Computed values

Ca(O$_{2}$)Br (C2/m, no. 12) by DFT-HSE06 -> calculated band gap 1.91 eV
VMnCo$_{2}$ (P4/mmm, no. 123) by DFT-r2SCAN (remark: elastically unstable) -> elastic constant (C11) 176 GPa, elastic constant (C12) 183 GPa, elastic constant (C13) 125 GPa, elastic constant (C33) 215 GPa, elastic constant (C44) 110 GPa, elastic constant (C66) 143 GPa
Sr$_{2}$Pd$_{3}$As$_{3}$ (Immm, no. 71) by DFT-r2SCAN -> elastic constant (C11) 147 GPa, elastic constant (C12) 43.3 GPa, elastic constant (C13) 78.1 GPa, elastic constant (C22) 119 GPa, elastic constant (C23) 56.2 GPa, elastic constant (C33) 148 GPa
NaHfO(AsO$_{4}$) (C2/c, no. 15) by DFT-r2SCAN -> electron density of states mass 0.51 m_e, effective density of conduction states at 300 K 9e+18 per cm³, distance to the next conduction band 1.41 eV, hole mass 0.90 m_e, hole density of states mass 8.5 m_e, effective density of valence states at 300 K 6.2e+20 per cm³
LiYRuH6 (F-43m) by DFT-HSE06 -> calculated band gap 4.05 eV
NiIrPt$_{2}$ (Cmmm, no. 65) by DFT-r2SCAN -> nearest neighbours (Ni–Ir) 2.70 Å, nearest neighbours (Pt–Pt) 2.70 Å
C$_{22}$H$_{28}$CoN$_{2}$O$_{10}$ (P$\bar{1}$, no. 2) by r2SCAN+rVV10 -> elastic constant (C44) 8.1 GPa, elastic constant (C55) 5.6 GPa, elastic constant (C66) 6.5 GPa, elastic constant (C14) 0.7 GPa, elastic constant (C15) 1.7 GPa, elastic constant (C16) 1.8 GPa
MnPd$_{6}$Au$_{5}$ (Cmmm, no. 65) by DFT-r2SCAN -> sizes of spin moments (with spin-orbit coupling, Mn) 4.25 μB
YNi$_{3}$Cu$_{9}$ (C2/m, no. 12) by DFT-r2SCAN -> permittivity at 633 nm (ε1) -7.2, permittivity at 633 nm (ε2) 20
Ni$_{2}$SnS$_{3}$ (P$\bar{3}$m1, no. 164) by DFT-r2SCAN -> electrons per atom (filled shells, Ni 3d) 8.6, band centre from the Fermi level (filled shells, Ni 3d) -2.58 eV, electrons per atom (filled shells, Sn 5s) 1.8, band centre from the Fermi level (filled shells, Sn 5s) -6.67 eV, electrons per atom (filled shells, Sn 5p) 1.9, electrons per atom (filled shells, S 3p) 4.6
KLi$_{2}$Ga$_{2}$Ge$_{2}$ (R$\bar{3}$m, no. 166) by DFT-r2SCAN -> states at the Fermi level 0.17 per eV per atom
Mn$_{6}$CoRu (Cmmm, no. 65) by DFT-r2SCAN -> bulk modulus 118 GPa
CuNb$_{2}$Se$_{4}$ (P3m1, no. 156) by r2SCAN+rVV10 -> width of hyperbolic range 0.20 eV, mean interband ε2 from 800 to 2500 nm 3.2
CoGa2F9 (C2/m) by r2SCAN+U -> quadrupole coupling size (Ga) 9.06 MHz, highest NQR line (Ga) 4.53 MHz
YFePd6 (P4/mmm) by DFT-r2SCAN -> wavelength (dip in reflectance) 610 nm, reflectance (dip in reflectance) 49 %
HoCoIn$_{5}$ (P4/mmm, no. 123) by DFT-r2SCAN -> mean Bader basin volume (Ho) 17.5 Å³, mean Bader basin volume (Co) 15.7 Å³, mean Bader basin volume (In) 23.9 Å³
Ca$_{2}$CmTaO$_{6}$ (Pc, no. 7) by DFT-r2SCAN -> volume 13.3 Å³/atom
Sr3AsBrCl2 (P4/mmm) by r2SCAN+rVV10 -> bulk modulus 36 GPa
TlSeO$_{4}$ (R$\bar{3}$, no. 148) by DFT-r2SCAN -> nearest neighbours (Se–O) 1.62 Å, nearest neighbours (Tl–O) 2.25 Å
CH$_{8}$GaN (C2/c, no. 15) by r2SCAN + SOC -> valence spin splitting 0.00 meV, valence spin splitting coefficient α 0.00 eV Å, conduction spin splitting 0.00 meV, conduction spin splitting coefficient α 0.00 eV Å
U3F12·H2O (Cm) by r2SCAN+U -> magnetic moment 0.33 μB/atom
dibarium germanate (Pna2$_{1}$, no. 33) by DFT-r2SCAN -> calculated band gap 4.88 eV
RbGaH$_{3}$ (Imm2, no. 44) by DFT-r2SCAN -> calculated least direct gap 3.86 eV
HoTe3 (Cmcm) by r2SCAN+rVV10 -> states at the Fermi level 0.20 per eV per atom